First-principles data

NiLiF3 in Pm-3m, #221 by r²SCAN (remark: doubtful) → volume per atom 11.5 Å3/atom
PbSnTe2 in R-3m by GGA-PBEsol → volume per atom 32.3 Å3/atom